Calculated properties

[r²SCAN on r²SCAN+rVV10 geometries] amorphous Al2O3 with 7.2 OH groups/nm², C atom (bonded to 3 H and C; C-C 1.48 Å) of intact adsorbed acetone, coverage = 0.90/nm2 (remark: one small patch, and a learned potential made the glass; the surface is metastable, as it has a lower form): Bader atomic charge q(C) in the electronic ground state = -0.07 e, final-state Bader charge of C, including the core-hole charge = -1.17 e, screening electrons gained by the adsorbate with the core hole (Bader count, which overstates charge transfer) = 0.11